{"compound": "Ga8As7P", "space_group": "F-43m, No. 216", "method": "DD-RSH-CAM with spin-orbit coupling", "computed electronic band gap [eV]": 1.52}